At the r2SCAN level, BeGeAsP in Cc, monoclinic shows a mean electron effective mass of 0.38 electron masses.
At the r²SCAN+U level, CrMgF$_{4}$ in C2/c, monoclinic shows a mean electron effective mass of 6.90 electron masses.
According to r²SCAN+U, Rb2U3MoO12 in C2/m has a mean electron effective mass of 7.00 electron masses.
According to r²SCAN+U, β-BaV$_{2}$P$_{4}$O$_{14}$ has a mean electron effective mass of 20.00 electron masses.
At the r²SCAN+rVV10 level, CdTl$_{2}$GeO$_{4}$ in Pmn2$_{1}$, orthorhombic shows a mean electron effective mass of 0.49 electron masses.
According to r²SCAN+rVV10, C10H15N3O2 in P2/c has a mean electron effective mass of 11.00 electron masses.
At the r2SCAN level, Sn$_{2}$Na$_{4}$Si$_{3}$O$_{12}$ in R$\bar{3}$c, rhombohedral shows a mean electron effective mass of 0.43 electron masses.
At the r²SCAN+rVV10 level, VC$_{10}$N$_{2}$H$_{8}$F$_{3}$ in I222, orthorhombic shows a mean electron effective mass of 12.00 electron masses.